Q: What does PBEsol give for hexagonal TmPtP(11-20) (space group P-6m2) (4.1 Å slab)?
A: The average nearest-neighbor distance is 2.482 Å, the z_max − z_min of the slab's atomic positions is 2.385 Å and the shortest interatomic contact is 2.315 Å.

Q: What does r2SCAN give for tetragonal Pt4Pd4Bi(100) (space group I4/mmm) (12.7 Å slab)?
A: The average nearest-neighbor distance is 2.739 Å, the z_max − z_min of the slab's atomic positions is 11.16 Å and the shortest interatomic contact is 2.664 Å.

Task: estimate the HSE06 result for tetragonal NaAg2Cl3(100) (space group I4/mmm) (9.7 Å slab).
Answer: average nearest-neighbor distance 2.724 Å, z_max − z_min of the slab's atomic positions 8.021 Å and shortest interatomic contact 2.648 Å

Q: What does PBEsol give for a (110) film of MgY2Au (around 8 angstroms thick, outermost gold swapped out for copper)?
A: The average nearest-neighbor distance is 2.993 Å, the vertical height h between the lowest and highest atoms is 5.233 Å and the nearest-neighbor distance between a substituted site and the rest of the film is 2.845 Å.

Q: What does HSE06 give for the (110) surface of SbPS4 (space group C2221) (10.9 Å film)?
A: The average nearest-neighbor distance is 2.109 Å, the z_max − z_min of the slab's atomic positions is 9.319 Å and the shortest interatomic contact is 1.968 Å.

Q: What does r2SCAN give for orthorhombic Sr2PdAuIn4(010) (space group Amm2) (11.4 Å slab)?
A: The average nearest-neighbor distance is 2.897 Å, the z_max − z_min of the slab's atomic positions is 9.335 Å and the shortest interatomic contact is 2.736 Å.

Q: What does PBEsol give for orthorhombic Co4PdNi(110) (space group Amm2) (6.4 Å slab)?
A: The average nearest-neighbor distance is 2.358 Å, the z_max − z_min of the slab's atomic positions is 5.458 Å and the shortest interatomic contact is 2.279 Å.

Q: What does r2SCAN give for tetragonal Sc4WRu5(110) (space group P4/mmm) (4.4 Å slab)?
A: The average nearest-neighbor distance is 2.552 Å, the z_max − z_min of the slab's atomic positions is 2.537 Å and the shortest interatomic contact is 2.403 Å.

Task: estimate the r2SCAN result for tetragonal SrIr2Si2(100) (space group P4/nmm) (8.3 Å slab).
Answer: average nearest-neighbor distance 2.542 Å, z_max − z_min of the slab's atomic positions 6.619 Å and shortest interatomic contact 2.352 Å

Task: estimate the HSE06 result for cubic KVCl6(110) (space group F-43m) (13.6 Å slab).
Answer: average nearest-neighbor distance 2.365 Å, z_max − z_min of the slab's atomic positions 14.05 Å and shortest interatomic contact 2.170 Å

Q: What does PBEsol give for B20 MnSi(001) (4.5 Å slab)?
A: The average nearest-neighbor distance is 2.336 Å, the z_max − z_min of the slab's atomic positions is 2.991 Å and the shortest interatomic contact is 2.305 Å.

Task: estimate the r2SCAN result for the (001) surface of Au3Ag2Zn2 (space group C2/m) (6.3 Å film).
Answer: average nearest-neighbor distance 2.637 Å, z_max − z_min of the slab's atomic positions 5.107 Å and shortest interatomic contact 2.600 Å

Q: What does r2SCAN give for orthorhombic Pd8InGa2(001) (space group Immm) (6.1 Å slab)?
A: The average nearest-neighbor distance is 2.586 Å, the z_max − z_min of the slab's atomic positions is 4.108 Å and the shortest interatomic contact is 2.505 Å.

Q: What does r2SCAN give for the (10-11) surface of RhPt2Al4 (space group R-3m) (10.8 Å film)?
A: The average nearest-neighbor distance is 2.482 Å, the z_max − z_min of the slab's atomic positions is 9.591 Å and the shortest interatomic contact is 2.433 Å.

Q: What does r2SCAN give for the (11-20) surface of SrAuAs (space group P63/mmc) (11.1 Å film)?
A: The average nearest-neighbor distance is 2.750 Å, the z_max − z_min of the slab's atomic positions is 9.325 Å and the shortest interatomic contact is 2.495 Å.

Task: estimate the r2SCAN result for the (110) surface of W2MoCo3 (space group Pmm2) (4.3 Å film).
Answer: average nearest-neighbor distance 2.362 Å, z_max − z_min of the slab's atomic positions 2.253 Å and shortest interatomic contact 2.305 Å

Task: estimate the HSE06 result for rhombohedral CdAl4Sb4S(11-20) (space group R3m) (6.5 Å slab).
Answer: average nearest-neighbor distance 2.560 Å, z_max − z_min of the slab's atomic positions 4.905 Å and shortest interatomic contact 2.197 Å

Task: estimate the r2SCAN result for tetragonal Zr5AlPb2(101) (space group I4/mcm) (7.4 Å slab).
Answer: average nearest-neighbor distance 2.885 Å, z_max − z_min of the slab's atomic positions 6.341 Å and shortest interatomic contact 2.781 Å

Task: estimate the r2SCAN result for trigonal Ru2IrO6(0001) (space group P-3m1) (8.2 Å slab).
Answer: average nearest-neighbor distance 2.074 Å, z_max − z_min of the slab's atomic positions 6.886 Å and shortest interatomic contact 2.045 Å

Task: estimate the PBEsol result for a (010) film of CrIrNi (roughly 8 angstroms thick, using the ordered phase's crystallographic axes, outermost chromium atoms replaced by manganese) (remark: doubtful).
Answer: average nearest-neighbor distance 2.486 Å, vertical height h between the lowest and highest atoms 6.255 Å and nearest-neighbor distance between a substituted site and the rest of the film 2.516 Å

Q: What does r2SCAN give for trigonal HfNbInC(11-20) (space group P-3m1) (4.8 Å slab)?
A: The average nearest-neighbor distance is 2.341 Å, the z_max − z_min of the slab's atomic positions is 3.222 Å and the shortest interatomic contact is 2.088 Å.

Q: What does PBEsol give for orthorhombic TbZn3(001) (space group Pnma) (4.9 Å slab)?
A: The average nearest-neighbor distance is 2.672 Å, the z_max − z_min of the slab's atomic positions is 3.355 Å and the shortest interatomic contact is 2.561 Å.

Task: estimate the r2SCAN result for hexagonal Mg2PdGa3(10-10) (space group P6_3/mmc) (4.5 Å slab).
Answer: average nearest-neighbor distance 2.721 Å, z_max − z_min of the slab's atomic positions 3.506 Å and shortest interatomic contact 2.550 Å

Task: estimate the r2SCAN result for the (100) surface of YCo2P2 (space group P4/nmm) (7.7 Å film).
Answer: average nearest-neighbor distance 2.315 Å, z_max − z_min of the slab's atomic positions 6.391 Å and shortest interatomic contact 2.159 Å